DFT results

r2SCAN meta-GGA run on an O vacancy with added F near the interface of amorphous Al2O3 on β-Ga2O3(-201), 0.7 Å into the amorphous Al2O3 from interface 2 (remark: one site in one model; shallow levels aren't counted) finished: stable charge across the gap of β-Ga2O3 = 1 e